At the r²SCAN+SOC level, Ca1 S1 Se1 Y1 (No. 99) (superlattice period 4 + 4) (remark: doubtful: it includes the strain energy of another functional's geometry) shows a formation energy of -2.25 eV/atom. According to r²SCAN+D3(BJ), a sheet of Te2Se (two layers, turned 180°, Te over Se) (remark: doubtful) has an electron affinity of 5.39 eV. At the MACE-MPA-0 (machine-learned potential) level, Ni3 Pd3 Sn2 (No. 25) (superlattice period 1 + 1) shows a formation energy of -0.28 eV/atom. According to hybrid DFT (HSE06), B2AsP (P-4m2) (4 + 4 superlattice) has a calculated band gap of 1.44 eV.